monoclinic Cu2TaAl (space group Cm) (spin polarization neglected) was studied in r²SCAN, where its E_f equals -0.22 eV per atom.

triclinic Li2BiIO5 (space group P-1) was studied in r²SCAN, where its E_f equals -1.24 eV per atom.

triclinic Cu3InAlBi3 (space group P1) was studied in r²SCAN+rVV10, where its E_f equals -0.07 eV per atom.

Within r²SCAN+rVV10, VAg2As2 (space group C2/m) is found to have an E_f of -0.14 eV per atom.

orthorhombic NH4CuF3 (space group Fdd2) was studied in r²SCAN+U, where its E_f equals -1.24 eV per atom.

orthorhombic Sr2ZnO2(SeO4) (space group Pca21) was studied in r²SCAN, where its E_f equals -2.02 eV per atom.

Within r²SCAN+U, rhombohedral KNi3TeO8 (space group R-3) is found to have an E_f of -1.18 eV per atom.

Within r²SCAN+rVV10, monoclinic Al5Sb4P (space group P21) is found to have an E_f of -0.31 eV per atom.